{"compound": "GeSi5", "space_group": "C2/m", "system": "-1.5% [010] uniaxial strain", "method": "GFN1-xTB (tight binding)", "strain energy Es [meV per atom]": 1.903, "uniaxial stress (tension positive) [GPa]": -1.857}
{"compound": "CoNiCuIn", "space_group": "F-43m", "system": "cell parameters taken from CoNiCuAl", "method": "PBEsol", "avg. NN distance rNN [angstrom]": 2.443, "⟨dNN⟩ (In site, 8-fold coordination) [angstrom]": 2.443}